First-principles data

Within DFT-r2SCAN, W$_{3}$Pt (Pm$\bar{3}$n) (under biaxial strain of +2% in the (001) plane) is found to have a near-Fermi-level density of states (DOS, window half-width ≈ 0.2 eV) of 0.902 states/eV per atom, an energy relative to the unstrained structure of 25.15 meV per atom and an average in-plane normal stress (+ tensile, − compressive) of 12.40 GPa. BeHgGe$_{2}$As$_{4}$ (Ama2) was studied in DFT-PBEsol, where its cell volume per atom equals 22.3 Å3/atom. Sc3As2Se (P-3m1) was studied in DFT-r2SCAN, where its formation enthalpy equals -1.73 eV atom⁻¹. Mn$_{4}$NiC$_{2}$As (P$\bar{6}$m2) (under biaxial strain of +1.6% in the (11$\bar{2}$0) plane) was studied in mBEEF, where its total magnetic moment per atom equals 1.28 μB/atom.